Calculated properties

According to r2SCAN+rVV10//rev-vdW-DF2, HI(ads) → H(ads) + I(ads) on Mo(110) at 6.2 nm⁻² Br precoverage (1.12 nm² cell) (remark: the same calculation in rev-vdW-DF2 missed its lab check on clean surfaces' barriers; the saddle is mainly another motion than the bond's breaking) has a reaction barrier measured from the adsorbed reactant of 0.12 eV and a reverse reaction barrier with respect to separately adsorbed products of 2.55 eV.
At the r2SCAN ΔSCF level, a Zn atom (neighbours O at 1.90, 1.95 and 2.09 Å; H at 1.64 Å; nearest metal Zn at 2.92 Å; 1.64 Å from the defect) at an O vacancy holding one H (charge +1; as H on metal; the missing O was bonded to 5 Zn; nearest metals Zn at 1.9 Å, Zn at 2.3 Å, Zn at 2.3 Å, Zn at 2.4 Å and Zn at 2.7 Å) in a-Ga-Zn-O (cation ratio Ga:Zn = 1:5) (remark: not checked against measurements; a learned potential made the glass; without the cell's charged background, about 0.2 eV higher per unit of positive charge) shows a Zn 2p chemical shift in binding energy, referenced to the average of all Zn sites in the defect-free film of 0.18 eV.
At the PBEsol ΔSCF on HSE06 geometries level, an O atom (bonded to 2 Si at 1.63 to 1.64 Å with an angle of 130°; 0.2 Å from the defect's centre; 3.2 Å into the amorphous Si4O5N2 from the interface) at an N vacancy (charge 0; spin moment 1 μB; 3.0 Å into the amorphous Si4O5N2 from the interface) in a stack of Si(001) with an overlayer of Si4O5N2 (remark: atoms' shifts narrowly missed their lab check; one small model of the interface; the mean of any spin-split line; atoms move off their sites) shows a XPS binding-energy shift of O 1s from the same atom's defect-free value of 0.25 eV.
According to r2SCAN on HSE06 geometries, C on O's site next to S on O's site in alpha-quartz SiO2 (space group P3221) (charge +1, spin 1/2, about C1 symmetry) has a total net spin on carbon atoms of 0.73 electrons, a total net spin on oxygen atoms of 0.11 electrons, a total net spin on sulfur atoms of 0.10 electrons and a total net spin on silicon atoms of 0.07 electrons.
According to rev-vdW-DF2//r2SCAN+rVV10, the reaction O-H* + AlCl3 → O-AlCl2* + HCl (first ligand exchange) on hydroxylated monoclinic-phase HfO2(-111) at 2.3 terminal OH, 2.3 bridging OH and 2.3 H2O per nm² (1.31 nm² cell) (remark: not checked against measurements; other bonds change too) has a reaction energy from separated reactants to separated products of -1.78 eV, a relative energy of the adsorbed product state before desorption (separated reactants = 0) of -2.41 eV and a gaseous product desorption energy of 0.63 eV.
At the PBEsol ΔSCF on r2SCAN+rVV10 geometries level, an O atom (bonded to O, and to Ge of the surface) of intact adsorbed O3 on adsorbate-free (100) surface of Si0.5Ge0.5 with p(2×2)-ordered tilted dimers (coverage 0.82 per nm²) (remark: not checked against measurements; one random arrangement of the alloy; at best metastable, as a reacted form is lower; less sure, as electrons probably drifted into a level that the hole pulls down) shows an O 1s core-level shift with respect to O bound to another O in gaseous O3 of -5.02 eV.
At the DFT-r2SCAN level, an additional F atom in a-Ta50C25N25 (in one cell, at the most stable site, with nearby atoms Ta 2.08, Ta 2.14, Ta 2.50, Ta 2.65 Å away) (remark: a learned potential made the glass) shows a net Bader charge of the fluorine atom of -0.82 e, an est. partial vol. of F of 8.9 Å³ and a greatest distance moved by a host atom (one of the nitrogen atoms) of 0.52 angstrom.
At the ωB97M-V/SMD//B3LYP-D4 level, aqueous Si-O bond rupture in the Si(OH)3-OSi(NH2)3 cluster model of Si oxynitride with F⁻ as the etching species (3 further explicit waters, etchant at 1 mol/L, associative path) (remark: this method missed its lab check) shows a Δ‡G at 25 °C (greatest increase from the reactants or any preceding local minimum) of 59.2 kJ/mol, a base-10 logarithm of the per-bond Eyring rate in s⁻¹ at 25 °C and an etchant concentration of 1 mol L⁻¹ of 2.4 and a base-10 logarithm of the second-order rate constant per bond in L/(mol·s) from the Eyring equation at 25 °C and infinite dilution of 2.4.
According to DFT-r2SCAN, interstitial H near the interface of pseudomorphic Al0.5Ga0.5N on GaN(0001) (2.6 Å into the Al0.5Ga0.5N from interface 2, the N face, (000-1), of GaN against Al0.5Ga0.5N, bonded to 1 Ga + 1 N at charge +1, bonded to 1 Al + 2 Ga at charge -1) (remark: one site in one model; the same calculation in HSE06 missed its lab check) has a (+1/-1) charge transition level above the VBM of GaN of 2.08 eV.
At the DFT-r2SCAN level, Fe at an interstitial site (Fe_i) in rhombohedral barium titanate (remark: this charge state isn't settled) shows a Q_Bader(Fe), q = -2 of 0.61 e.
According to ωB97X-D3(BJ), the transition state of the gas-phase oxidative addition Rh(acac)(cod) + N2H4 → Rh(acac)(NH2)2(cod) (singlet path; acac: acetylacetonate, cod: 1,5-cyclooctadiene) (remark: spin-contaminated) has an absolute frequency of the imaginary mode of 648 cm⁻¹, a q_Hirshfeld (first reactant fragment) of 0.02 e and an absolute value of the total spin population summed over the first reactant's atoms of 0.36.
At the DFT-r2SCAN level, interstitial H in amorphous In-W oxide (In:W = 5:1) (Fermi level at the conduction band minimum, against ½H2) (remark: a learned potential made the glass; not checked against measurements; single trapped electrons weren't searched, and may be lower in hybrids) shows a standard deviation of the formation energy over sites, charge state +1 of 0.22 eV, a standard deviation of the formation energy over sites, charge state -1 of 0.28 eV and an intersite standard deviation of the energy of formation at charge -1 (hydride centres only at charge -1) of 0.27 eV.
At the r2SCAN+rVV10 on rev-vdW-DF2 geometries level, an ordered monolayer of the thiol C18H38S (R-SH → RS* + ½ H2, R = octadecyl) on bare Ti(0001) (4.49 molecules per nm², 1 per cell) (remark: this kind of calculation missed its lab check; r2SCAN+rVV10's magnetism here may be an artefact; such changes were mostly too negative; without spin, though the layer may be magnetic) shows a WF shift vs. uncoated substrate of -2.18 eV.
According to DD-r2SCAN, the Ga-vacancy pair (Ga_In–V_In) in bixbyite indium oxide (on the In site with 6 O neighbours at a mean 2.19 Å and the In site with 6 O neighbours at a mean 2.19 Å, net spin 1 μB at charge -2 and 0 μB at charge -3, in a metastable form at charge -3) (remark: one charge is never the lowest (negative U); the host also self-traps holes; such barriers missed their lab check, and real ones can be far lower) has a hole capture barrier from Marcus theory (initial charge state -3) of 0.36 eV.
At the r2SCAN+rVV10 level, the reaction Si-C + HCl → Si-Cl + H-C of one molecule with one Si-C bond in amorphous Si42C10O64 cell representing H-free SiOC with 9 at.% C (at one 1.88 Å bond picked for a low transition state, with the attacked Si bonded to 2 O and 2 C, and the leaving C to 4 Si at angles of 87°, 109° and 139° to the bond, with the molecule beside it, before it reacts) (remark: the glass is a bond-switching model) shows a Si(attacked)–C(leaving) distance of 1.88 angstrom, an internuclear distance r between the attacked silicon and the chlorine of the attacking molecule of 4.01 angstrom, a Cl–H distance (Cl from the molecule, H the transferred atom) of 1.29 angstrom and an internuclear distance r from the migrating H to the leaving-group C of 4.53 angstrom.
According to r2SCAN+rVV10//rev-vdW-DF2, atomic H on N-precovered Ir(111) (3.7 N/nm²) (1.61 nm² cell) (remark: the same calculation in rev-vdW-DF2 missed its lab check on clean surfaces; the clean surface's cell may differ in width) has a change in E_ads with respect to the pristine surface (positive = less strongly bound) of 0.01 eV.
According to DFT-HSE06, Re on Sb's site in rhombohedral Sb2Te3 (space group R-3m) (remark: an unsure finite-size correction; a lower state may be missing; a charge may not be stable; this method missed its lab check on levels) has a ZPL for capture of a valence-band hole (initial charge state 0) of 0.27 eV, a dFC (hole capture, initial charge state 0) of 0.07 eV, a luminescence peak if a centre of charge 0 captures a hole radiatively of 0.20 eV and a photoluminescence linewidth at 300 K for recombination of a valence-band hole with the defect in charge state 0 of 0.14 eV.
According to HSE06 on r2SCAN+rVV10 geometries, zb-AlN:Be,Zr with Be on 25% and Zr on 25% of cation sites (stress-free, one quasi-random Al24Be12Zr12N48 cell) (remark: not checked against measurements) has an energy relative to the rock salt phase of -72.1 meV per formula unit.
At the DFT-PBEsol level, perovskite (SrTiO3)_8 containing 4 substitutional Ba at Sr positions (one quasi-random cell, (110) film at 0% biaxial strain, space group Cc) (remark: not checked against measurements; for one orientation of the dopants) shows a lowest optical phonon frequency at q = 0 (40-atom cell, no non-analytic correction) of 91 cm⁻¹ and a maximum zone-center optical frequency ω_max for the 40-atom cell excluding LO-TO splitting of 798 cm⁻¹.
At the r2SCAN on HSE06 geometries level, the Si-Ti pair (Si_C–Ti_Si) in 4H-silicon carbide (4H polytype, charge +1, spin 1/2, on the quasi-cubic site of C and the quasi-cubic site of Si, about C3v symmetry, nucleus: Si with 4 C at 1.89 to 1.90 Å, 3.36 Å from the atom with the most spin) (remark: the isotropic part lacks core polarization) shows a ²⁹Si isotropic hf coupling (Axx + Ayy + Azz)/3 of -15.6 MHz and an anisotropic HF interaction constant b for ²⁹Si (defined by A∥ = a + 2b) of -0.32 MHz.
At the DFT-HSE06 level, interstitial Ni in alpha-Al2O3 (space group R-3c) (charge +2, spin 1, about S6 symmetry, nucleus: Ni with 6 O at 1.97 Å and 2 Al at 2.24 Å, part of the defect and with the most spin) (remark: transition-metal guests' couplings missed their lab check; much of the isotropic part may be the PAW potential's error; the orbital term is left out, and may be large) shows a ⁶¹Ni isotropic hyperfine coupling constant a_iso of 74.7 MHz.
At the r2SCAN ΔSCF on HSE06 geometries level, a Hf atom (bonded to 6 O at 2.02 to 2.31 Å; 2.2 Å from the defect's centre; 1.3 Å into the amorphous HfO2 from the SiO2/HfO2 interface nearest the channel's upper face) at an O vacancy (charge +2; 0.1 Å into the amorphous HfO2 from the SiO2/HfO2 interface nearest the channel's upper face) in a stack of HfO2/SiO2 gate stack on Si(001) (remark: atoms' shifts narrowly missed their lab check; one small model of the interface; includes a wider rearrangement of the stack; atoms move off their sites; without the defect, a final state kept from drawing electrons into an empty level; a final state kept from drawing electrons into an empty level; the frozen core made Hf's shifts 21% too large in test molecules) shows a XPS binding-energy shift of Hf 4f from the same atom's defect-free value of 0.36 eV.
According to DFT-r2SCAN, a Zn atom (bonded to 4 O; 2.31 Å from the defect) at interstitial H (charge +1; as a hydroxyl; nearest metals Zn at 2.3 Å, Zn at 2.3 Å, Ga at 2.4 Å, Zn at 2.5 Å and Ga at 3.0 Å) in a-Ga-Zn-O (cation ratio Ga:Zn = 1:1) (remark: such values missed their lab check; a learned potential made the glass) has a ⁶⁷Zn NQCC (C_Q) of 23.2 MHz and a ηQ of 0.42.
At the PBE0-D3(BJ)//ωB97X-D3(BJ) level, the gas-phase ligand exchange MoO2F2 + SiH2I2 → MoO2FI + SiH2FI (remark: not checked against measurements) shows a singlet TS enthalpy relative to isolated reactants (T = 298 K) of 38.2 kJ/mol.
According to HSE06 on r2SCAN geometries, a Ga atom (bonded to 4 O at 1.83 to 1.97 Å) in amorphous In-Ga oxide (In:Ga = 1:5) (defect-free, quenched sample 7) (remark: such values missed their lab check; a learned potential made the glass; the sign means little, as η is near 1) has a C_Q(⁷¹Ga) of 13.5 MHz.
According to ωB97M-V/SMD//B3LYP-D4 with no outer waters, [CaBr(H2O)6]+ (solvent: water) (capped octahedral, singlet) has an IAO charge on Ca of 1.75 e, a bromine ligand partial charge from intrinsic atomic orbital analysis of -0.88 e, a mean IAO partial charge on the H₂O ligands of 0.02 e and a most positive IAO partial charge among the hydrogen atoms of 0.429 e.
At the HSE06 (relaxed in HSE06) level, substitutional F on the O site in amorphous In-Zn-O (In:Zn = 1:3) (at an O site originally bonded to Zn at 1.95 Å, Zn at 2.00 Å, Zn at 2.03 Å, In at 2.05 Å) (remark: a learned potential made the glass; not checked against measurements; one site in one model; includes a lasting rearrangement of the glass) shows a reaction energy for filling the oxygen vacancy with ½F2 (charge state 0 → +1, Fermi level at the CBM, negative if favorable) of -4.23 eV and a reaction energy for filling the oxygen vacancy with ½F2 (charge state +2 → +1, Fermi level at the CBM, negative if favorable) of -4.72 eV.
At the CCSD(T)//ωB97X-D3(BJ) level, the gas-phase conversion of SiH2I2 to SiHBrI2 via protonolysis by HBr with release of H2 shows a ΔrH(298 K) of -71.5 kJ/mol.
At the r2SCAN+rVV10//rev-vdW-DF2 level, the reaction SiH3N(CH3)2* → N(CH3)2* + SiH3* on Ru/Si-terminated CsCl-type RuSi(110) precovered with 12.3 F per nm² (0.97 nm² cell) (remark: the same calculation in rev-vdW-DF2 missed its lab check on clean surfaces' barriers; the surface itself rearranges; the layer rearranges into a lower form than its reference; an adsorbed state may be short-lived; it may split as it lands; the layer has a lower arrangement that the search missed; counts from the reactant's rearranged layer; the top may be too high, as its layer is in a higher form than the reactant's; may include a further rebuilding of the surface; only an estimate, as no saddle converged) shows a reaction barrier measured from the adsorbed reactant of 6.45 eV.
According to PBEsol at r2SCAN's lattice, antisite N on the Ga sublattice (N_Ga) in wurtzite gallium nitride (charge +3, Cs symmetry, local vibrational mode: the 2nd highest of 6) has a harmonic vibrational frequency of 923 cm⁻¹.
According to rev-vdW-DF2, an ordered monolayer of the phosphonic acid C6H6F9O3P (R-PO(OH)2 → RPO3H* + H*, R = 1H,1H,2H,2H-perfluorohexyl, H* on a surface anion) on bare (001)-oriented monoclinic WO3 surface (remark: this kind of calculation missed its lab check; at one density or more, protons moved, so the layer isn't quite the equation's product) has a grafting density σ with the lower energy per molecule (tested at 1.84 and 3.69) of 1.84 molecules/nm².
At the binary-encounter-Bethe (BEB) theory on G0W0 levels//ωB97X-D3(BJ) level, gaseous Rh(SiH3)(CO)3 (name: tricarbonyl(silyl)rhodium) (remark: not checked against measurements) shows a peak electron-impact total ionization cross section (TICS) of 19.6 Å² and an incident electron energy at maximum ionization cross section of 80 eV.